First-principles data

formula; case; method; remark; change in the electrostatic potential rise from the vacuum below to the vacuum above [mV]; switchable out-of-plane polarization P_2D (half the absolute change in dipole per area) [pC/m]
a bilayer of WSiGeN4 (N-Si-N-W-N-Ge-N from the bottom) sliding from AbBcBbA BaAcAaB to AbBcBbA CbBaBbC stacking; sites lettered from the bottom, anions in capitals; HSE06-D3(BJ) on r2SCAN+rVV10 geometries; not checked against measurements; 89.1; 0.395